First-principles data

Q: What does transition-state theory on optB88-vdW//r2SCAN+rVV10 (no better than guessing on published processes) give for the initial uptake of Ge2H6 with no inhibitor on bare buckled-dimer Si(100)-p(2×2) vs a-SiO2 (4.1 OH/nm²) (precursor gas at 10 Pa) (remark: r2SCAN+rVV10 missed its lab check on sticking probabilities; first steps on ideal surfaces, not a film's selectivity; one patch of a glass that a learned potential made; the limits are for a further step that takes 1 s or no time; the slab has a lower form; this approach missed its lab check on selectivity)?
A: The lower limit of log10 of the uptake rate on bare Si over that on SiO2 (600 °C) is 7.6 and the upper limit of log10 of the uptake rate on bare Si over that on SiO2 (600 °C) is 9.5.

Q: What does r2SCAN + a Boltzmann size-effect model give for hcp Os ((10-11) surface orientation, in-plane transport direction orthogonal to [-12-10], no grain boundaries, purely diffuse surface scattering)?
A: The thin-film resistivity at 295 K (5 nm thick) is 12.3 μΩ cm, the thin-film resistivity at 295 K (10 nm thick) is 9.22 μΩ cm and the thin-film resistivity at 295 K (20 nm thick) is 7.68 μΩ cm.

Task: estimate the r2SCAN+rVV10 result for the reaction O-H* + Hf(OtBu)4 → O-Hf(OtBu)3* + tBuOH (Hf(OtBu)4 = tetrakis(tert-butoxo)hafnium) at a full inhibitor layer of butylphosphonic acid (bound by BuPO3H2 + OH* → PC4H10O3* + H2O; 3.3 per nm²) on amorphous HfO2 with 6.7 OH per nm² (1.19 nm² cell) (remark: not checked against measurements; from a constrained structure, not a true saddle; one patch of a glass that a learned potential made; other bonds change too).
Answer: transition-state energy (relative to the separated reactants) 5.89 eV and shift of the transition-state energy by the inhibitor (inhibited less uninhibited surface, each at its best site) 7.97 eV

Task: estimate the LDA on r2SCAN+rVV10 geometries result for substitutional Gd on the Hf site at the 90° head-to-tail (011) domain wall of orthorhombic Pca2_1 HfO2 (twin operation: (a,c,b) (b↔c), charge: -1, defect coordinates (nonpolar parent cell): (0.5, 0.5, 0), wall area/defect: 74 Å²) (remark: not checked against measurements; the two domains differ here, though by symmetry they shouldn't; the periodic cell distorts the wall's potential step; the wall slides freely from some places; uncorrected for its images' field, which can attract the wall).
Answer: binding energy to the wall (positive if they attract) 0.192 eV

Q: What does optB88-vdW//rev-vdW-DF2 give for Cu(CH3C(CH2)CH3) adsorbed on Al-terminated θ-CuAl2(001) (remark: the same calculation in rev-vdW-DF2 missed its lab check)?
A: The formation energy (against Cu(s), CH4(g) and H2(g)) is 2.65 eV.

Task: estimate the B2GP-PLYP-D3(BJ)//ωB97X-D3(BJ) result for the gas-phase dissociative ionization e⁻ + Ge(iPr)Cl3 → Ge(iPr)Cl2 + Cl⁺ + 2 e⁻ (remark: not checked against measurements).
Answer: thermochemical threshold energy at 0 K 16.89 eV

Q: What does ωB97X-D3(BJ) give for gaseous LuH⁺ (doublet, cation of: lutetium monohydride)?
A: The Hirshfeld charge on the Lu atom is 1.17 e, the Hirshfeld charge on the H atom is -0.17 e, the Hirshfeld spin population on the Lu atom is 0.95 and the Hirshfeld spin population on the H atom is 0.05.

Task: estimate the TASK result for O vacancy in the vicinity of the a-Al2O3/a-HfO2 interface (z = 5.1 Å into a-Al2O3 (z = 0 at interface 2), bonding neighbors: 3 Al) (remark: one site in one model; a metastable level in HSE06; not converged with the cell's size; a lower structure may be missing; the same calculation in HSE06 missed its lab check).
Answer: transition level above valence band of amorphous HfO2 (+2/+1) 3.54 eV

Task: estimate the optB88-vdW//rev-vdW-DF2 result for the splitting of surface-bound CH2OH into surface-bound CHOH and one hydrogen adatom on the nickel/silicon-terminated (010) face of NiSi (b the shortest axis, c the longest) (remark: not checked against measurements).
Answer: reaction energy (each species adsorbed separately) 0.23 eV

Task: estimate the LAK on r2SCAN geometries result for a Ga atom (neighbours O at 1.80, 1.85 and 1.87 Å; H at 1.61 Å; nearest metal In at 3.02 Å; 1.61 Å from the defect) at an O vacancy holding two H (charge 0; as two H on metals; the missing O was bonded to 1 In and 2 Ga; nearest metals Ga at 1.8 Å, In at 2.2 Å, Ga at 2.5 Å, Ga at 2.9 Å and Ga at 3.5 Å) in amorphous In-Ga oxide (In:Ga = 3:1) (remark: such values missed their lab check; a learned potential made the glass).
Answer: quadrupole coupling C_Q of ⁷¹Ga 14.0 MHz and field-gradient asymmetry η 0.62

Q: What does PBEsol ΔSCF on r2SCAN+rVV10 geometries give for a Si atom (bonded to 3 C and Cl) of intact adsorbed SiMe3Cl on hydroxylated m-ZrO2(-111) at a bridging OH coverage of 4.5 nm⁻² (surface coverage 0.75 nm⁻²) (remark: not checked against measurements; at best metastable, as a reacted form is lower)?
A: The core-level Si 2p3/2 binding-energy shift (relative to Si bonded to 3 C and Cl in gaseous SiMe3Cl) is -0.54 eV.

Q: What does r2SCAN give for an In atom (bonded to 5 O; 2.66 Å from the defect) at interstitial H (charge -1; as a hydroxyl; nearest metals In at 2.4 Å, In at 2.7 Å, In at 2.7 Å, In at 2.7 Å and In at 2.8 Å) in amorphous In-Zn oxide (In:Zn = 5:1) (remark: such values missed their lab check, which had only other elements; a learned potential made the glass; it may ionize in a larger cell; metals trap two of the electrons, and in HSE06 such forms are almost never as stable as charge +1; the sign means little, as η is near 1)?
A: The quadrupole coupling C_Q of ¹¹⁵In is -79 MHz and the field-gradient asymmetry η is 0.90.